InAlS3, sheet by GGA-PBEsol -> ionization potential 6.88 eV
Sc₃GeTe₂ (001) in No. 70, 12.0 Å film by HISS (remark: doubtful: it includes the strain energy of another functional's geometry) -> surface energy 1.46 J/m2
HfMoO4 in I41/amd by PET-OMat-S (machine-learned potential) -> shear modulus (Hill average) 135.7 GPa, Young's modulus (Hill average) 346.3 GPa, elastic constant C11 547.7 GPa, elastic constant C12 111.9 GPa, elastic constant C13 114.5 GPa, elastic constant C33 544.2 GPa
germanium disulphide (GeS₂) in No. 122, C_Ge, 1 in 10 by GGA-PBEsol -> substitution energy 2.72 eV
Zr₂Al₂Si₂C₅ in No. 166 by r²SCAN -> formation energy -0.44 eV/atom
Ba₄MnNi₃As₄N₂ in No. 1 by GGA-PBEsol -> density of states within about 0.4 eV of the Fermi level 0.575 states/eV per atom, spin polarisation near the Fermi level 2.69 %, largest spin moment on one atom 0.722 μB
rhombohedral BaTiO3 in R3m, H substituting for O, 1 in 21 by r²SCAN+rVV10 -> substitution energy 4.39 eV
CaAuSb (101̄0) in No. 186, 4.0 Å film by r²SCAN -> mean distance to the nearest neighbour 2.741 Å, distance between the film's outermost nuclei 2.968 Å, shortest distance between two atoms 2.616 Å
Cd₂HgS₂Se in No. 36 by GGA-PBEsol -> bulk modulus 58 GPa
BaY₄In₅ (101) in No. 123, 11.1 Å film by SOGGA (remark: doubtful) -> density of states within about 0.2 eV of the Fermi level 0.896 states/eV per atom
Mo2VSe2Te4 in P3m1, Bi substituting for Se (site 1 of 2), 1 in 8 by PBEsol+DMFT (remark: doubtful: differences from other cells or methods may come from unequal k-meshes, smearings or other settings) -> largest lasting moment of a d shell in the paramagnet 0.935 μB, largest instantaneous moment of a d shell 2.051 μB
SnGe₄C (010) in No. 8, 7.6 Å film by LDA -> ionization potential 4.60 eV
UOs₂ in No. 194 by r²SCAN -> lattice constant a 5.431 Å, lattice constant c 8.153 Å, density 19.73 g/cm³, mean distance to the nearest neighbour 2.599 Å, shortest distance between two atoms 2.588 Å [measured: UOs2 (MgCu2 type (C15), Fd-3m): density 19.42 g/cm³ (297 K, X-ray powder diffraction)]
GeSiCSn (010) in No. 25, 16.9 Å film by HSE12s -> calculated band gap 0.00 eV
CrRh₂, (001) thin film, about 11 Å thick, with W for the outermost Cr by r²SCAN -> work function 5.04 eV
Sc3CoIn2 in P4/mmm by MACE-MPA-0 (machine-learned potential) -> formation energy -0.42 eV/atom
Ca₂Ag₅Zn₂ in No. 123 by HSE -> density of states within about 0.4 eV of the Fermi level 0.329 states/eV per atom
Sn₄GeSSe₉ in No. 8 by rVV10 -> shear modulus (Hill average) 15.27 GPa, Young's modulus (Hill average) 39.94 GPa, Poisson's ratio (Hill average) 0.308
cupric molybdate-III (100), 9.3 Å film by GGA-PBEsol (remark: not the ground state) -> density of states within about 0.2 eV of the Fermi level 0.383 states/eV per atom, spin polarisation near the Fermi level 43.26 %, largest spin moment on one atom 0.365 μB
Fe₂Pt₃ in No. 43 by HSE -> magnetic moment 1.61 μB/atom
YbZnPb, (101̄0) thin film, about 8 Å thick, with Li for the outermost Zn by HSE12 -> calculated band gap 0.00 eV
CsAlTe₂ in No. 140, Si_Al, 1 in 8 by GGA-PBEsol (remark: doubtful: the moment doesn't fit the electron count, so bands are partly filled on this k-mesh) -> net spin moment of the cell 0.788 μB, largest spin moment on one atom 0.111 μB
Ga₆P₅Sb in No. 156, V_Ga⁰ (site 5 of 6), 48-atom cell by HSE (remark: doubtful) -> net spin moment of the cell 0.500 μB, largest spin moment on one atom 0.118 μB
Zr₄SiC₂ in No. 63, P_C, 1 in 8 by r²SCAN -> density of states within about 0.4 eV of the Fermi level 0.442 states/eV per atom